DFT results

ωB97M-V/SMD//B3LYP-D4 with 12 explicit outer waters and a learned potential's vibrations run on aqueous conversion of [Ni(C3H3O4)(H2O)4]⁺ (octahedral, triplet, ligand bound by 2 carboxyl O, protonated at carboxyl O) to [Ni(C3H3O4)(H2O)5]⁺ (octahedral, triplet, ligand bound by 1 carboxyl O, protonated at carboxyl O), balanced by liquid water; ligand, in any protonation state: malonate (remark: not checked against measurements; unsure by about 10 kJ/mol) finished: standard Gibbs energy change at 25 °C = 9.0 kJ/mol
ωB97M-V/SMD//B3LYP-D4 run on the aqueous cleavage of the Si-N bond of SiF3-N(SiH3)2 (a cluster model of silicon nitride) by HF, 3 further explicit waters, etchant at 1 mol/L, associative path (remark: this method missed its lab check; ωB97M-V's Si-N barriers are far below those from measured etch rates) finished: gas-phase electronic part of the Gibbs energy barrier at 25 °C = -2.4 kJ/mol, continuum solvation part of the Gibbs energy barrier at 25 °C = -19.7 kJ/mol, zero-point part of the Gibbs energy barrier at 25 °C = 1.9 kJ/mol, thermal enthalpy part of the Gibbs energy barrier at 25 °C = 0.0 kJ/mol, entropic (-TΔS) part of the Gibbs energy barrier at 25 °C = 54.1 kJ/mol
PBE0-D3(BJ)//ωB97X-D3(BJ) run on the gas-phase dissociation GaMe(PH3) → GaMe + PH3 (remark: not checked against measurements) finished: bond dissociation energy at 0 K = 0.16 eV
rev-vdW-DF2 run on Mg(C₅H₅)₂(cr), molecular crystal, SG P21/c, 2 f.u./primitive cell, hypothetical packing modeled on the Fe analog (remark: this method missed its lab check on differences between like compounds) finished: change in zero-point energy on sublimation = -3.6 kJ/mol